Task: estimate the B1WC result for Al2SeSTe (space group Cc).
Answer: Al2Se2Te–Al2S2Te mixing energy (I41md endmembers as reference) 0.473 meV per atom